r2SCAN meta-GGA gives LaPuN<sub>3</sub> (lanthanum plutonium nitride) in #2 an electron effective mass m<sub>n</sub>* (density of states) of 1.0 m0, an effective DOS N<sub>c</sub> (T = 300 K) of 2.5e+19 cm⁻³, a separation between the lowest conduction band and the next one of the same spin of 0.38 eV, a separation between the spin-up and spin-down conduction band minima of 0.72 eV, a hole mass of 2.9 m0 and a valence-band density-of-states effective mass of 2.4 m0.

r2SCAN+rVV10 predicts that ordered In<sub>0.75</sub>Ga<sub>0.25</sub>Sb in #215 has an electron effective mass m<sub>n</sub>* (density of states) of 0.013 m0, an effective DOS N<sub>c</sub> (T = 300 K) of 3.8e+16 cm⁻³, a spacing of the two lowest CBs of 1.14 eV, a hole mass of 0.34 m0, a valence-band density-of-states effective mass of 1.1 m0 and an effective density of states for holes at T = 300 K of 2.9e+19 cm⁻³.

r2SCAN+U predicts that BaMoO<sub>3</sub> (barium molybdenum oxide) in #8 has an electron effective mass m<sub>n</sub>* (density of states) of 7.6 m0, an effective DOS N<sub>c</sub> (T = 300 K) of 5.3e+20 cm⁻³, a separation between the lowest conduction band and the next one of the same spin of 0.12 eV, a hole mass of 1.8 m0, a valence-band density-of-states effective mass of 3.5 m0 and an effective density of states for holes at T = 300 K of 1.6e+20 cm⁻³.

r2SCAN meta-GGA predicts that Cs<sub>2</sub>CeTe<sub>3</sub>O<sub>12</sub> in #166 has an electron effective mass m<sub>n</sub>* (density of states) of 1.7 m0, an effective DOS N<sub>c</sub> (T = 300 K) of 5.7e+19 cm⁻³, a spacing of the two lowest CBs of 0.16 eV, a hole mass of 2.3 m0, a valence-band density-of-states effective mass of 6.2 m0 and an effective density of states for holes at T = 300 K of 3.8e+20 cm⁻³.